Within rev-vdW-DF2, W substituting for one Si atom at a depth of 4.9 Å in Ni/Si-terminated NiSi(111) (axes chosen so that b < a < c) (remark: this method missed its lab check on pure metals) is found to have a substitution energy (W taken from solid W, Si returned to solid Si) of 2.99 eV.
initially unmodified, bare monoclinic ZrO₂(1̄11) in which 3.0 O per square nanometre have each given way to 2 F (lateral cell area of 1.33 nm²) was studied in r2SCAN+rVV10, where its highest occupied level of the slab (relative to vacuum) equals -7.41 eV and its lowest unoccupied level of the slab (relative to vacuum) equals -3.34 eV.
Within rev-vdW-DF2, HF(ads) → F(ads) + H(ads) on Ir(211) with 14.6 F atoms per nm² preadsorbed (simulation cell of 1.09 nm² in the surface plane) (remark: not checked against measurements; an adsorbed state may be short-lived; the layer rearranges into a higher form than its reference, and a lower one may exist; the layer has a lower arrangement that the search missed) is found to have a reaction energy (each species adsorbed separately) of 1.05 eV.
An O atom (bonded to 3 In and 1 Zn at 2.00 to 2.24 Å) in amorphous In-Ga-Zn oxide (In:Ga:Zn = 3:1:2) (defect-free, quenched sample 4) was studied in HSE06 on r2SCAN geometries (remark: such values missed their lab check; a learned potential made the glass; the sign means little, as η is near 1), where its quadrupole coupling C_Q of ¹⁷O equals 2.80 MHz.
O2 adsorbed on bare RuAl(110) (coverage 1.00 per nm², intact) was studied in r2SCAN+rVV10 (remark: at best metastable, as a reacted form is lower in r2SCAN+rVV10), where its deformation energy of the surface equals 0.26 eV, its deformation energy of the adsorbate equals 0.83 eV, its interaction energy of the deformed adsorbate and surface equals -3.22 eV, its nonlocal dispersion term of the adsorption energy equals -0.15 eV, its zero-point energy change on adsorption equals 0.05 eV and its highest harmonic wavenumber of the adsorbate equals 761 cm-1.
Within HSE06-D3(BJ)//r2SCAN+rVV10, the reaction Hf* + 4 F* + 2 Zn(C2H5)2(g) → Hf vacancy + HfF2(C2H5)2(g) + 2 ZnF(C2H5)(g) at a top Hf atom (originally bonded to 5 F and 1 O) on amorphous HfO2 with 6.7 F per nm² (1.19 nm² cell) (remark: r2SCAN+rVV10 missed its lab check on which materials etch; one patch of a glass that a learned potential made; the surface is metastable, as it has a lower form) is found to have an overall reaction energy per atom removed of 6.17 eV.
Within transition-state theory on optB88-vdW//r2SCAN+rVV10 (no better than guessing on published processes), the initial uptake of MoCl5 after the inhibitor (dimethylamino)trimethylsilane (100 Pa; a full layer wherever it stays) on Cu2O(100) with 5.6 bridging OH per nm² (a model of copper's native oxide) versus amorphous SiO2 with 4.1 OH per nm² (precursor at 10 Pa) (remark: r2SCAN+rVV10 missed its lab check on sticking probabilities; first steps on ideal surfaces, not a film's selectivity; one patch of a glass that a learned potential made; the slab has a lower form; this approach missed its lab check on selectivity; uptake on oxidised Cu is rough) is found to have a log10 of the uptake rate on oxidised Cu over that on SiO2 (250 °C) of -3.9.
Within harmonic transition-state theory on RPBE//rev-vdW-DF2, the reaction cyclo[C(CCH)CCHCHCHCH]* → cyclo[C(C)CCHCHCHCH]* + CH* on Mo(110) precovered with 10.7 O per nm² (simulation cell of 1.12 nm² in the surface plane) (remark: the layer rearranges into a higher form than its reference, and a lower one may exist; the layer has a lower arrangement that the search missed; the barrier may be too high, as the path starts above the reactants' lowest state) is found to have a log10 of the forward rate constant in s⁻¹ (200 °C) of -5.5, a log10 of the forward rate constant in s⁻¹ (300 °C) of -2.3 and a log10 of the forward rate constant in s⁻¹ (400 °C) of -0.1.